Simulation summary

HSE06 gives Ta substituting for Hf in HfK2O6Po (Fm-3m) (on 1 of 4 sublattice sites) (remark: doubtful: it includes the strain energy of another functional's geometry) a substitution energy of 1.27 eV.